First-principles data

| compound | space group | theory | remark | result |
|---|---|---|---|---|
| carbon dioxide phase III | - | mBEEF | doubtful: it includes the strain energy of another functional's geometry | heat of formation -1.43 eV/atom |
| HfNF | R3̄m, no. 166 | HSE06 | - | Θ_D (elastic) 376.4 K |